Compound & System & Functional & Remark & Quadrupole coupling C_Q of ²H [MHz] & Field-gradient asymmetry η \\
\hline
amorphous InGaZnO₄ quenched at 270 K/ps & H atom (neighbours Ga at 1.70 Å (which has 4 O), In at 1.98 Å (5 O); nearest O at 2.39 and 2.56 Å) at an O vacancy holding two H (charge 0; as two H on metals; the missing O was bonded to 2 In and 2 Ga; nearest metals Ga at 1.8 Å, In at 2.1 Å, Ga at 2.4 Å, In at 2.5 Å and In at 3.6 Å) & HSE06 on r2SCAN geometries & such values missed their lab check, which had only other elements; a learned potential made the glass & 0.074 & 0.06 \\